DFT results

- WPI (space group P-6m2): rev-vdW-DF2 heat of formation 0.24 eV per atom